Simulation summary

compound, symmetry, theory, result
Zn4In3GaAs4Te4, Cm, r2SCAN+rVV10, bulk modulus 57 GPa
Rb2Hf6N9, #148, r2SCAN meta-GGA, formation energy -1.55 eV/atom
ScInSiO5(101) surface, #62, r2SCAN meta-GGA, ionization energy 6.46 eV
KCa2Mo2O8(OH)·H2O, #8, r2SCAN meta-GGA, shear modulus 21 GPa; Young's modulus 54 GPa